TASK run on an O vacancy with added S near the interface of amorphous La2O3 on amorphous SiO2, 0.5 Å into the amorphous La2O3 from interface 1 (remark: one site in one model; a metastable level in HSE06; the glass itself may hold the carrier; includes a wider rearrangement of the stack; its depth differs with its charge; the same calculation in HSE06 missed its lab check) finished: Et − Ev (0/-1), a-La2O3 = 4.60 eV